When Al4RhNi (I422) is calculated with HSE06 hybrid DFT, the volume is 14.9 Å³ per atom.
We ran HSE06 hybrid DFT on Re6AlGe (Pm-3) and found that its volume is 14.5 Å³ per atom.
We ran HSE06 hybrid DFT on CaCu2GeS4 (I222) and found that its volume is 20.8 Å³ per atom.
When ordered AlP0.6As0.2Sb0.2 (R3m) is calculated with HSE06 hybrid DFT, the volume is 22.6 Å³ per atom.
When RhIn2 (Fm-3m) is calculated with DFT (PBEsol), the volume is 20.7 Å³ per atom.
We ran DFT (PBEsol) on Al7P2As3Sb2 (R3m) (under biaxial strain of -3% in the (10-10) plane) and found that its volume is 22.9 Å³ per atom.
When Nb4CN2 (I-4m2) is calculated with r2SCAN+D3(BJ)-ATM+SOC, the volume is 12.1 Å³ per atom.
When TiV2Ru (F-43m) (external pressure of 3 GPa) is calculated with DFT (PBEsol), the volume is 13.3 Å³ per atom.
When FeRh3Al2 (P4/mmm) is calculated with DFT (PBEsol), the volume is 13.1 Å³ per atom.
We ran r2SCAN meta-GGA on A15 Ta3Si and found that its volume is 16.6 Å³ per atom.
We ran DFT-LDA on tetragonal CHN (I4mm) (external pressure of 3 GPa) and found that its volume is 9.1 Å³ per atom.
When IrCuAl2 (Cmme) is calculated with r2SCAN meta-GGA, the volume is 13.3 Å³ per atom.